[r2SCAN] regular Si-Si bond + H, near the SiO2/Si0.25Ge0.75(001) interface (Si0.25Ge0.75 relaxed), located in Si0.25Ge0.75, interface 2 at a distance of 0.7 Å (remark: one site in one model; the passivant doesn't stay bonded at the defect; the defect moves or rebonds away from this site; its rebonding leaves an atom further out short of a bond; this method missed its lab check): Si-H bond length, charge state -1 = 1.509 angstrom, ν̃_harm(Si-H), charge state -1 = 2058 cm^-1, anharmonic Si-H stretch wavenumber, charge state -1 = 1989 cm^-1, harmonic ν̃(Si–D) for defect charge -1 = 1480 cm^-1, Si-D stretch frequency including anharmonicity, defect charge -1 = 1445 cm^-1
[r2SCAN] an O vacancy with added 2 H near the interface of SiO2 on Si(001) (model 3), 0.3 Å into the Si from interface 1 (remark: one site in one model; this method missed its lab check): Si-H bond length, charge state 0 = 1.479 angstrom, ν̃_harm(Si-H), charge state 0 = 2223 cm^-1, anharmonic Si-H stretch wavenumber, charge state 0 = 2155 cm^-1, harmonic ν̃(Si–D) for defect charge 0 = 1599 cm^-1, Si-D stretch frequency including anharmonicity, defect charge 0 = 1564 cm^-1